bare monoclinic ZrO2(-111), C atom (bonded to O and Co, and to O of the surface) of intact adsorbed dicobalt hexacarbonyl tert-butylacetylene, coverage 0.75 per nm²; r2SCAN ΔSCF on r2SCAN+rVV10 geometries (remark: not checked against measurements; at best metastable, as a reacted form is lower); initial-state part of the C 1s shift (relative to C bonded to O and Co in gaseous CCTBA, a mean over 6 such atoms): 0.17 eV